* Ni substituting for Si at the (110) twin boundary in MnP-type NiSi, substituting on the most compressed Si site, one antisite atom per 0.68 nm²: r²SCAN (remark: not checked against measurements) segregation energy from a substitutional site in bulk NiSi (negative if bound) -1.03 eV